DFT results

formula	symmetry	case	functional	remark	substitution energy [eV]
Sr2Ni2As2N	C2/m	Ge substituting for As, 1 in 8	HSE	-	0.6
Sr3In11	C2/m	Pb substituting for In (10-fold site), 1 in 22	PET-OMat-S (machine-learned potential)	-	0.1
Cl$_6$ReTl$_2$	Fm$\bar{3}$m, no. 225	cadmium incorporated on the thallium sublattice, 1 of 8 replaced	r2SCAN+rVV10	not the ground state; doubtful: the cell's symmetry or starting geometry may have kept it from a lower structure	1.8
WMoS2Te2	P21/m	P substituting for S (next to 3 W), 1 in 8	r2SCAN+rVV10	-	1.6
PdAu	C2/m	Cu substituting for Au, 1 in 18	HSE	-	-0.1
Hf3Zr3C4N2	P-3m1	S substituting for N, 1 in 6	MACE-MPA-0 (machine-learned potential)	-	1.1
AuIn2	Fm-3m	Mg substituting for Au, 1 in 8	r²SCAN	doubtful	1.3
Ga3Al2P2As3	Cm	Pb substituting for Al (site 2 of 2), 1 in 6	PBEsol+D3	doubtful: it includes the strain energy of another functional's geometry	2.2
CuGaMg$_2$S$_4$	I$\bar{4}$2m, no. 121	selenium incorporated on the sulfur sublattice, 1 of 16 replaced	GGA-PBEsol	-	0.4
Al$_3$As$_2$Ga$_2$Sb$_3$	R3m, no. 160	indium incorporated on the aluminum sublattice (next to 3 As and 1 Sb), 1 of 12 replaced	GGA-PBEsol	-	0.2
SrBi2O6	P-31m	P substituting for O, 1 in 18	GGA-PBEsol	-	1.6
InNa$_2$O$_4$Rh	P2/m, no. 10	calcium incorporated on the sodium sublattice (site 1 of 2), 1 of 8 replaced	GGA-PBEsol	doubtful	-1.0
Pd$_2$PtSe$_2$Te$_4$	Cm, no. 8	sulfur incorporated on the selenium sublattice (next to 3 Pd), 1 of 6 replaced	MACE-MPA-0 (machine-learned potential)	-	0.2
AuCoLa$_6$Rh$_2$	R3, no. 146	iridium incorporated on the rhodium sublattice (next to 1 Au and 6 La), 1 of 8 replaced	r²SCAN	-	-0.2
Pd2BiTe3	P-3m1	P substituting for Te, 1 in 18	TM	doubtful: it includes the strain energy of another functional's geometry	0.8
ScCu3Ga2	P63/mmc	Ti substituting for Sc, 1 in 6	PET-OMat-S (machine-learned potential)	-	0.7